Task: estimate the DFT (PBEsol) result for Sc5Pt4Ga (P4/mmm).
Answer: lowest Γ-point phonon frequency excluding acoustic modes (imaginary reported as negative) 45.93 cm⁻¹

Task: estimate the r2SCAN meta-GGA result for CaPt2In (10-10) (P6_3/mmc) (3.9 Å film).
Answer: work function φ 3.44 eV

Q: What does WC give for MgO (Fm-3m)?
A: The onset energy of strong light absorption (abs. coeff. 10/μm) is 5.484 eV, the reflectivity R(λ = 589 nm) is 8.281 %, the n at 589 nm is 1.808, the k at 589 nm is 0.000, the n at 193 nm is 2.062 and the k at 193 nm is 0.256.
Experimentally, MgO (Fm-3m) has a refractive index of 1.73 (periclase, single crystal, visible).

Task: estimate the SevenNet-0 (machine-learned potential) result for PtNi2Cu3 (11-20) (P-6m2) (7.7 Å film).
Answer: surface energy γ 1.53 J/m2

Task: estimate the rVV10 result for an isolated sheet of Li2PdBr6 (P-31m) (3 layers).
Answer: valence band maximum below the vacuum level 7.05 eV

Q: What does PBEsol+D3(BJ) give for neutral antisite strontium on the antimony sublattice (Sr(Sb)) in BaSrAgSb (F-43m) (32-atom cell, from the pure elements) (remark: doubtful: it includes the strain energy of another functional's geometry)?
A: The E_f is 3.22 eV.

Q: What does HISS give for InAlSbAs (11-20) (P3m1) (13.0 Å film) (remark: doubtful: it includes the strain energy of another functional's geometry)?
A: The surface energy γ is 0.57 J/m2.

Task: estimate the r2SCAN meta-GGA result for the (11-20) surface of BaSbAsO6 (P312) (5.1 Å film).
Answer: conduction band minimum below the vacuum level 4.04 eV

Task: estimate the DFT (PBEsol) result for the (100) surface of CaRhNiSi2 (I-4m2) (7.9 Å film).
Answer: work function φ 4.10 eV

Task: estimate the DFT (PBEsol) result for the (11-20) surface of AuIn2SnBi (P3m1) (4.5 Å film).
Answer: surface energy γ 0.43 J/m2

Q: What does r2SCAN+D3(BJ) give for an isolated sheet of NiO2 (P6_3mc) (2 layers)?
A: The average electron effective mass is 0.88 m₀.

Q: What does DFT (PBEsol) give for MgSnCoF6 (11-20) (P312) (8.0 Å film)?
A: The conduction band minimum below the vacuum level is 4.79 eV.

Task: estimate the HSE06 hybrid DFT result for Ba2SrS3 (Immm).
Answer: theoretical band gap 3.19 eV

Task: estimate the DFT (PBEsol) result for a neutral missing selenium atom (V(Se)) in Y4Se3S (Pm-3m) (32-atom cell).
Answer: electronic density of states near the Fermi level (within about 0.4 eV) 0.507 states/eV per atom

Q: What does PET-OMat-S (machine-learned potential) give for Co3NiAl3 (R3m)?
A: The formation energy per atom is -0.09 eV atom⁻¹.

Q: What does r2SCAN+SOC give for Zr substituting for Ti in ScTiNi4Al2 (P4/mmm) (1 in 4)?
A: The energy of substitution is 0.23 eV.

Q: What does r2SCAN meta-GGA give for La8Al2Ge (C2/m)?
A: The electronic density of states near the Fermi level (within about 0.4 eV) is 0.988 states/eV per atom.

Q: What does r2SCAN+SOC give for a neutral missing platinum atom (V(Pt)) in TiPtSi (Pnma) (24-atom cell)?
A: The theoretical occupied-unoccupied gap is 0.000 eV.

Task: estimate the DFT-LDA result for the (010) surface of ZnInGeAs3 (Cm) (8.2 Å film) (remark: doubtful: it includes the strain energy of another functional's geometry).
Answer: surface energy γ 0.68 J/m2

Q: What does r2SCAN meta-GGA give for neutral antisite iridium on the scandium sublattice (Ir(Sc)) in Sc6IrO12 (R-3) (38-atom cell)?
A: The M_tot per cell is 6 μB and the largest local spin magnetic moment μ_spin is 1.058 μB.

Task: estimate the HISS result for Ta2WMn (110) (Fm-3m) (11.1 Å film).
Answer: electronic density of states near the Fermi level (within about 0.2 eV) 0.458 states/eV per atom, degree of spin polarisation around EF -22.27 % and largest local spin magnetic moment μ_spin 4.029 μB

Q: What does rMS-RPBEl give for Sn2TiS4Se2 (C2/m) (remark: doubtful: it includes the strain energy of another functional's geometry)?
A: The formation energy per atom is -0.53 eV atom⁻¹.

Task: estimate the r2SCAN meta-GGA result for the (101) surface of Ti3CoZn2 (P4/mmm) (11.5 Å film) (remark: doubtful).
Answer: theoretical band gap 0.00 eV

Task: estimate the r2SCAN meta-GGA result for Ca2Ga2Al5 (P4/mmm).
Answer: lattice constant a 4.178 angstrom and unit-cell edge length c 10.16 angstrom